DFT results

- cubic W (tungsten) (Im-3m, No. 229), P in an interstitial position, in 1 bar PH₃ + 1 bar H₂, provided no compound precipitates: PBEsol on rescaled r2SCAN geometries (remark: not checked against measurements) log10 of the equilibrium concentration of dissolved P in atoms per host atom at 100 °C -72.8, log10 of the equilibrium concentration of dissolved P in atoms per host atom at 400 °C -40.0, log10 of the equilibrium concentration of dissolved P in atoms per host atom at 800 °C -24.7